{"formula": "an O vacancy near the interface of amorphous La2O3 on amorphous SiO2", "case": "6.0 Å into the amorphous SiO2 from interface 1", "xc": "TASK", "remark": "one site in one model; one charge is only metastable; the same calculation in HSE06 missed its lab check", "thermodynamic transition level ε(+2/+1) relative to the valence band maximum of amorphous La₂O₃ [eV]": -0.10, "thermodynamic transition level ε(+2/0) relative to the valence band maximum of amorphous La₂O₃ [eV]": -0.20, "thermodynamic transition level ε(+1/0) relative to the valence band maximum of amorphous La₂O₃ [eV]": -0.31, "thermodynamic transition level ε(0/-1) relative to the valence band maximum of amorphous La₂O₃ [eV]": 6.00, "thermodynamic transition level ε(0/-2) relative to the valence band maximum of amorphous La₂O₃ [eV]": 5.04}
{"formula": "sapphire (Al₂O₃)", "case": "calcium-calcium pair (Ca(Al)–Ca(Al)), in its lowest form at each charge", "xc": "r2SCAN", "remark": "not checked against measurements", "lowest principal elastic dipole moment at charge 0 (positive sign: defect expands the lattice) [eV]": 29.4, "intermediate eigenvalue of the elastic dipole tensor in charge state 0 (positive for lattice expansion) [eV]": 40.1, "highest principal component of the elastic dipole tensor, P_max (charge state 0, positive for expansion of the host) [eV]": 51.1}
{"formula": "HCHO* → CH₂* + O* on Ru(0001) precovered with 11.8 F/nm²", "case": "1.02 nm² cell", "xc": "optB88-vdW//rev-vdW-DF2", "remark": "the same calculation in rev-vdW-DF2 missed its lab check on clean surfaces' barriers; the barrier may be far too high, as the path may not begin at the reactant's lowest pose", "activation barrier relative to the adsorbed reactant [eV]": 2.19, "reverse barrier height, E_b,rev, from products at infinite separation on the surface [eV]": 1.37, "apparent activation barrier, referenced to the gas-phase reactant [eV]": 0.95, "E_TS(covered) − E_TS(clean), both relative to the gas phase [eV]": 1.49}
{"formula": "AlCV₂", "sg": "P6₃/mmc", "case": "yttrium diffusion by exchange with a vacancy, on Al's site, paired with a vacancy of Al", "xc": "r2SCAN", "magnetic moment of Y at the transition state [μ_B]": 0, "saddle-point relaxation volume [Å³]": 12.5, "minimum Y-V distance at the transition state [Å]": 2.66, "minimum Y-Al distance at the transition state [Å]": 2.89}
{"formula": "a-InZnO (In:Zn = 2:1)", "case": "O atom (bonded to 3 In and 1 Zn at 2.04 to 2.41 Å), defect-free, quenched sample 4", "xc": "LAK on r2SCAN geometries", "remark": "such values missed their lab check; a learned potential made the glass", "¹⁷O NMR quadrupolar coupling parameter C_Q [MHz]": 3.94}
{"formula": "a-InGaO (In:Ga = 2:1)", "case": "O atom (bonded to 2 In and 1 Ga; 3.61 Å from the defect) at an O vacancy (charge 0; the missing O was bonded to 2 In and 2 Ga; nearest metals In at 1.8 Å, Ga at 1.8 Å, In at 2.1 Å, Ga at 2.3 Å and Ga at 3.7 Å)", "xc": "HSE06 on r2SCAN geometries", "remark": "such values missed their lab check; a learned potential made the glass", "¹⁷O NMR quadrupolar coupling parameter C_Q [MHz]": 4.98}
{"formula": "bare SnO₂(110) in the rutile structure", "case": "ordered monolayer of the carboxylic acid C12H24O3 (R-COOH → RCOO* + H*, R = 11-hydroxyundecyl, H* on a surface anion), 4.66 molecules per nm², 2 per cell", "xc": "BEEF-vdW on rev-vdW-DF2 geometries", "remark": "this kind of calculation missed its lab check; sensitive to the slab's thickness; such changes were mostly too negative; not every molecule is bonded to the surface; protons moved, so the layer isn't quite the equation's product", "work function shift relative to the uncoated surface, from the vacuum potential step in the absence of band bending [eV]": -1.83}
{"formula": "amorphous InGaZnO4 (cooled at 3 K/ps)", "case": "O atom (bonded to 1 In, 1 Ga and 2 Zn; 2.54 Å from the defect) at an O vacancy (charge +2; the missing O was bonded to 2 Ga and 2 Zn; nearest metals Ga at 2.1 Å, Zn at 2.2 Å, Zn at 2.3 Å, Ga at 2.4 Å and In at 3.4 Å)", "xc": "r2SCAN", "remark": "not checked against measurements; a learned potential made the glass; without the cell's charged background, about 0.2 eV higher per unit of positive charge; with the core hole its sign may differ", "initial-state O 1s core-level binding energy shift relative to the O average in the defect-free film [eV]": 0.74, "initial-state ΔBE(O 1s) vs. the same atom without the defect [eV]": 0.65}